| Crystal | Symmetry | Method | Drude plasma energy ħΩ_p [eV] | Root-mean-square Fermi velocity [×10⁵ m/s] | ρλ [×10⁻¹⁶ Ω m²] | ħω_p,min [eV] | ωp,max [eV] | Resistivity × MFP along the best axis [×10⁻¹⁶ Ω m²] |
|---|---|---|---|---|---|---|---|---|
| Ba6SrMg5 | Immm | r2SCAN | 1.91 | 2.57 | 37.5 | 1.57 | 2.30 | 26.6 |